First-principles data

r²SCAN+rVV10 gives Mg10PtBi4 (space group I4/m) a distance to the convex hull of 0.0 meV per atom, a cohesive energy of 2.67 eV atom⁻¹, a theoretical density of 5.33 g cm⁻³ and a formation energy with SOC of -0.348 eV atom⁻¹. r²SCAN+rVV10 predicts that LaYGeS (space group R3m) has an enthalpy of formation of -1.70 eV atom⁻¹. r²SCAN+rVV10 gives Bi3P (space group R3m) a PDOS(EF) of bismuth 6s orbitals per eV per atom of Bi of 0.010, a PDOS(EF) of bismuth 6p orbitals per eV per atom of Bi of 0.076 and a PDOS(EF) of phosphorus 3p orbitals per eV per atom of P of 0.094. r2SCAN meta-GGA gives BaAu2Ga6 (space group P4/mmm) a Ba 5p orbital occupancy per atom of 5.9, a band center ε_5p − EF of occupied Ba states of -13.60 eV, an Au 5d orbital occupancy per atom of 9.6, a band center ε_5d − EF of occupied Au states of -5.01 eV, a Ga 4s orbital occupancy per atom of 1.3 and a band center ε_4s − EF of occupied Ga states of -5.62 eV.